First-principles data

r2SCAN meta-GGA run on amorphous oxide with a metal composition of In:Ga:Zn = 5:1:3, O atom (bonded to 3 In and 1 Zn; 3.91 Å from the defect) at interstitial H (charge -1; as H on metal; nearest metals In at 1.8 Å, Ga at 2.0 Å, Ga at 2.6 Å, Zn at 2.8 Å and In at 3.4 Å) (remark: not checked against measurements; a learned potential made the glass; usually not the lowest form at this charge; without the cell's charged background, about 0.2 eV higher per unit of positive charge; with the core hole its sign may differ) finished: initial-state O 1s binding-energy shift (relative to its element's mean in the defect-free film) = 0.02 eV, initial-state O 1s binding-energy shift (relative to the same atom without the defect) = 0.18 eV